Computed values

Formula  Case  Method  Remark  Result
amorphous Ga2O3  reaction Ga-O + H2O → Ga-OH + H-O of one molecule with one Ga-O bond, at one 1.84 Å bond picked as typical, with the attacked Ga bonded to 4 O, and the leaving O to 3 Ga at angles of 114° and 114° to the bond, in the product  r2SCAN+rVV10  a learned potential made the glass; other bonds change too; the attacked bond doesn't fully break  q_Bader(attacked Ga) 1.99 e; Bader charge of the leaving oxygen -1.31 e; Bader charge on the O atom of the molecule -1.32 e; Bader charge of the transferred hydrogen 0.64 e
vitreous InGaZnO4  reaction Ga-O + HF → Ga-F + H-O of one molecule with one Ga-O bond, at one 1.91 Å bond picked for a low transition state, with the attacked Ga bonded to 5 O, and the leaving O to 2 Ga and 1 In at angles of 104° and 105° to the bond, in the product  r2SCAN+rVV10  a learned potential made the glass; other bonds change too; the molecule falls apart with no barrier  q_Bader(attacked Ga) 1.94 e; Bader charge of the leaving oxygen -1.32 e; Bader charge on the F atom of the molecule -0.80 e; Bader charge of the transferred hydrogen 0.68 e